Computed values

crystal  symmetry  system  theory  result
W2S  P4/nmm  -  BEEF-vdW  average DOS within approximately ±0.2 eV of the Fermi level 0.577 states/eV per atom
PtAg$_{3}$  Pm$\bar{3}$m  pressure: 8 GPa  r²SCAN  average DOS within approximately ±0.2 eV of the Fermi level 0.255 states/eV per atom; avg. Fermi velocity v$_{F}$ 9.406 10⁵ m/s